Computed values

According to HSE06-D3(BJ)//r2SCAN+rVV10, the etch step (*Ge)(*GeH)GeF2 + H2O(g) → (*Ge)GeF2(OH) + *GeH2 (H2O breaking the Ge-Ge chain bond; once the site has reacted with 1 HF) on slab of Ge(110) whose top-layer atoms are each capped with one H (1.36 nm² cell) (remark: its k-points omit Γ, so the gap may be too wide) has a calculated gap between the highest occupied and lowest unoccupied levels of the thin slab before reaction, including surface states of 2.41 eV, an E_HOMO (slab, before reaction, vs. vacuum) of -5.42 eV, a vacuum-referenced lowest unoccupied eigenvalue of the slab prior to the step of -3.01 eV, a calculated thin-slab bandgap (transition state, surface states included) of 1.88 eV and a calculated energy gap E_g of the thin slab with its surface states after reaction, before product desorption of 2.22 eV.